Simulation summary

SnPbSSe (P3m1), (11-20) surface, 8.1 Å film
functional: LDA
remark: doubtful: it includes the strain energy of another functional's geometry
γ_surf: 0.40 J m⁻²

Cs2O, (11-20) surface slab, approximately 8 Å thick, with Rb on the outermost Cs sites
functional: r²SCAN
CBM depth below vacuum: 1.10 eV

Sc2YGaN4 (Pmmm)
functional: SCAN
directional harmonic mean hole mass ⟨1/mh*⟩⁻¹: 0.397 m0

(110)-oriented MgMnN2 surface (#122), 6.4-Å-thick slab
functional: PBEsol
remark: doubtful
E_vac − E_VBM: 4.08 eV

cubic perovskite SrTaO3 (Pm-3m)
functional: r²SCAN
remark: doubtful
electronic density of states near the Fermi level (within about 0.4 eV): 0.248 states/eV per atom

SnSi5C2 (#111)
functional: PBE
volume: 16.1 Å3/atom

CdZn5S4Se2 (#8)
functional: MACE-MPA-0+D3(BJ) (machine-learned potential)
incompressibility: 70 GPa

CuTe, Cl substituting for Te in a sheet, 6.25% Cl
functional: PBEsol
electronic density of states near the Fermi level (within about 0.4 eV): 0.321 states/eV per atom

Pb4Te3S (#221)
functional: PBE
formation energy from the elements: -0.39 eV atom⁻¹

half-Heusler NiMnSb
functional: r²SCAN
remark: doubtful: the average over energy may be far from the value at the Fermi level itself, and can even change the other way
spin polarization P close to the Fermi level: 64.10 %

TaSnTe4 (#10), 2D sheet, 1L
functional: PBE+D3(BJ)
remark: doubtful: the k-mesh, or the interpolation on it, may be too coarse
electronic density of states near the Fermi level (within about 0.2 eV): 0.260 states/eV per atom

TiMoAl6 (#12)
functional: PBEsol
electronic density of states near the Fermi level (within about 0.4 eV): 0.309 states/eV per atom

TaTiSi2 (Pmc21), (010) surface, 14.9 Å film
functional: PBEsol
γ_surf: 2.75 J m⁻²

BaAg2S2 (P-3m1), (11-20) surface, 8.8 Å film
functional: PBE
⟨dNN⟩: 2.665 Å
film thickness measured between the outermost atomic centers: 6.654 Å
shortest nearest-neighbor distance: 2.506 Å

PdCoNi (#156)
functional: EAM (force field)
volume: 12.6 Å3/atom

MoSSe, 2D sheet, biaxially strained in-plane by +1%
functional: r²SCAN
remark: doubtful
CBM depth below vacuum: 3.78 eV

BaPb2Ti3O9 (#156)
functional: MACE-MPA-0 (machine-learned potential)
remark: doubtful: the cell and its end members may not have kept one structure
E_mix (ref. BaTiO3 and PbTiO3, both R3m): -2.600 meV atom⁻¹

GaAlNP (#160)
functional: PBE
lowest optical phonon frequency at Γ (imaginary shown as negative): 116.3 cm⁻¹

(100)-oriented HfCoNiSi2 surface (#119), 5.5-Å-thick slab
functional: PBE
WF: 4.32 eV

CdInAlO4 (#8), neutral missing Cd atom (V_Cd), -1.6% biaxial epitaxial strain on (11-20) (ordered-phase indexing), 28-atom simulation cell
functional: PBEsol
computed largest Eg near the Fermi energy: 1.348 eV
computed gap between the highest occupied and lowest unoccupied levels: 0.000 eV

HfZrGe2O8 (I-4m2)
functional: rSCAN
computed largest Eg near the Fermi energy: 4.916 eV
computed gap between the highest occupied and lowest unoccupied levels: 4.916 eV

TiTaO4 (P21/c)
functional: r2SCAN+D3(BJ)-ATM
electronic density of states near the Fermi level (within about 0.4 eV): 0.313 states/eV per atom
spin polarization P close to the Fermi level: 72.44 %
maximum local spin moment: 0.587 μ_B

(010)-oriented cotunnite-type PbF2 surface, 3.9-Å-thick slab
functional: HSE06@PBE
CBM depth below vacuum: 1.98 eV

(110)-oriented beta1-Cu3Al surface, 8.3-Å-thick slab
functional: PBE
electronic density of states near the Fermi level (within about 0.2 eV): 0.355 states/eV per atom

layered hexagonal AlN (#194), In-on-Al substitution (In_Al), sublattice concentration 1/16
functional: LDA
remark: doubtful: it includes the strain energy of another functional's geometry
substitutional energy: 4.29 eV

(110)-oriented fluorite-type AuIn2 surface, 6.9-Å-thick slab
functional: r²SCAN
⟨dNN⟩: 2.834 Å
film thickness measured between the outermost atomic centers: 4.919 Å
shortest nearest-neighbor distance: 2.801 Å

Sc2GaAlO6 (#146)
functional: HSE03
computed largest Eg near the Fermi energy: 5.992 eV
computed gap between the highest occupied and lowest unoccupied levels: 5.992 eV

W2MoS3Se3 (#8), 2D sheet, 1L
functional: r2SCAN+D3(BJ)
cleavage energy: 0.43 J m⁻²

Nb4CN2 (#119), P-on-N substitution (P_N) (site 2 of 2), sublattice concentration 1/10
functional: r²SCAN
electronic density of states near the Fermi level (within about 0.4 eV): 0.451 states/eV per atom

(110)-oriented MgCdSe2 surface (#122), 8.5-Å-thick slab
functional: PBE0@PBE
computed energy gap: 3.62 eV

Li3Zr2Ir3B (R3m), C substituting for B, 1 in 4
functional: PBEsol
substitutional energy: 0.90 eV

TiSn2S4Se2 (#12), 2D sheet, 2-layer slab
functional: PBE+D3(BJ)
cleavage energy: 0.39 J m⁻²